AuBaSi (P-6m2, No. 187) by r2SCAN => Re ε_r at 633 nm wavelength -5.6, ε_2 at 633 nm 12
SnNpLi₂Cl₈ (P-1, No. 2) by r²SCAN+U => μ_Np 2.87 μ_B